According to r²SCAN, sulfur replacing oxygen in cupric oxide in P4_2/mmc, tetragonal (1 in 16) has a cell length a of 2.928 angstrom, a lattice parameter c of 5.180 angstrom, an average bond length at the dopant site (4 nearest neighbors) of 2.154 angstrom and a relative change in volume per atom of 3.456 %.